Calculated properties

[LDA] Mn₂IrGe (110) [F-43m], 6.2 Å thick layer (remark: doubtful): net moment = 1.03 μB per atom
[PBEsol] δ-AuSn [P63/mmc], (10-10) surface, 15.3 Å film: density of states within about 0.2 eV of the Fermi level = 0.438 states/eV per atom
[AM05] CsCdF₃ (caesium cadmium fluoride) [R-3m], Sr(Cs) center, 1 in every 8, with +3% equibiaxial strain parallel to (111) in the ordered crystal's frame (remark: doubtful): net spin moment of the cell = 0.002 μB, largest spin moment on one atom = 0.000 μB
[PBE+D4] silver monoiodide-IV, sheet, layer number N = 1: cleavage energy = 0.31 J/m²
[PBE+D3(BJ)] HfSe₂ (hafnium(IV) selenide) [P6₃/mmc], sheet, 4 layers thick: mean distance to the nearest neighbour = 2.690 Å, height between the outermost atoms = 22.63 Å, mean spacing of the layers = 6.420 Å
[r2SCAN] ordered Sn₀.₂₅Si₀.₁₂₅Ge₀.₆₂₅ [P-42m]: density = 5.167 g/cm³, mean distance to the nearest neighbour = 2.495 Å, lattice constant a = 5.853 Å, lattice constant c = 5.897 Å, mean distance from Si to its 4 nearest neighbours = 2.447 Å, mean distance from Sn to its 4 nearest neighbours = 2.614 Å
[LDA] SrGaAl [P-6m2], (11-20) surface, 6.6 Å film: density of states within about 0.2 eV of the Fermi level = 1.044 states/eV per atom
[LDA] chalcopyrite lithium gallium diselenide (remark: doubtful: it includes the strain energy of another functional's geometry): energy of formation = -0.89 eV per atom
[PBE0@PBE] β-MgCl2 [P-3m1], sheet, 2 layers: ionization potential = 9.57 eV
[SCAN] Ge3Si3N8 [R3], Al substituting for Si, 1 in 6 (remark: doubtful): net spin moment of the cell = 0.001 μB, largest spin moment on one atom = 0.000 μB
[HSE06@PBE] ordered Mg₀.₅Cd₀.₅Te (11-20) [R3m], 9.3 Å thick layer: computed band gap = 2.52 eV
[PBE] L12 TiCo3 [Pm-3m], (111) surface, 8.2 Å film: net moment = 0.70 μB per atom
[PBEsol] Co₃Pd₂ [C2/m]: energy of formation = 0.07 eV per atom
[PET-OMAD-S (machine-learned potential)] In₅Ga₃Al₂Sb₁₀ [Pm]: volume = 31.6 Å³ per atom
[PET-OMat-S (machine-learned potential)] AlB5N6 [Cm], neutral N vacancy (site 1 of 6), 36-atom cell, from the pure elements (remark: doubtful: it includes the strain energy of another functional's geometry): defect formation energy = 6.23 eV
[RPBE+D3] WZ gallium monoarsenide (10-10), 10.3 Å thick layer (remark: doubtful: it includes the strain energy of another functional's geometry): surface energy = 0.70 J/m² [experimental value: GaAs (zinc-blende, F-43m): surface energy 0.86 J/m² ((110) face)]